DFT results

With DFT (LDA), we obtain for a neutral V_C center (2-fold site) in rhombohedral boron carbide (C-rich limit, 60-atom supercell) (remark: doubtful: it includes the strain energy of another functional's geometry) a defect formation energy of 0.69 eV.
With RPBE, we obtain for a neutral V_As center in Al3PAs2 (space group I-4m2) (54-atom cell, μi = μi(pure element)) (remark: doubtful: it includes the strain energy of another functional's geometry) a defect formation energy of 3.62 eV.
Calculations on a neutral C vacancy (site 4 of 6) in SnSi5C6 (space group P3m1) (48-atom cell, from the pure elements) with r2SCAN+rVV10 (remark: doubtful: it includes the strain energy of another functional's geometry) yield a defect formation energy of 4.28 eV.
Calculations on a neutral V_S center in B1 cadmium sulphide (S-rich limit, 32-atom supercell) with PET-OMat-S (machine-learned potential) yield a defect formation energy of 2.06 eV.
Calculations on a neutral Ti vacancy in FeB-type TiSi (space group Pnma) (32-atom cell, Si-rich) with DFT-r2SCAN yield a defect formation energy of 1.86 eV.
With vdW-DF2, we obtain for a neutral V_Ba center in Ba-Hg compound BaHg (space group Pm-3m) (Ba-rich limit, 32-atom supercell) (remark: doubtful: it includes the strain energy of another functional's geometry) a defect formation energy of 1.62 eV.
With DFT-PBEsol, we obtain for a neutral V_Mo center in MoSi3C4 (space group P3m1) (32-atom cell, μi = μi(pure element)) a defect formation energy of 2.88 eV.
With DFT-PBEsol, we obtain for a neutral Vac_V center in tantalum vanadium carbide (Ta2VC3) (space group I4/mmm) (30-atom cell, μi = μi(pure element)) a defect formation energy of 3.82 eV.
Calculations on a neutral O interstitial in Ba2TiTaO6 (space group P4/mmm) (30-atom cell, from the pure elements) with DFT-PBE (remark: doubtful: it includes the strain energy of another functional's geometry) yield a defect formation energy of -0.47 eV.
Calculations on a neutral Se_Pb center (site 3 of 3) in ordered PbS0.25Se0.75 (space group Pmmm) (32-atom cell, μi = μi(pure element)) with DFT-PBEsol (remark: doubtful) yield a defect formation energy of 2.37 eV.
Calculations on a neutral V_Nb center in lithium tantalum niobium oxide (Li2TaNbO6) (space group R3) (40-atom cell, μi = μi(pure element)) with PW91 (remark: doubtful: it includes the strain energy of another functional's geometry) yield a defect formation energy of 17.77 eV.
Calculations on a neutral V_P center (site 6 of 6) in gallium aluminum phosphide (GaAl5P6) (space group Pm) (24-atom cell, μi = μi(pure element)) with PBE+D3(BJ) (remark: doubtful: it includes the strain energy of another functional's geometry) yield a defect formation energy of 4.16 eV.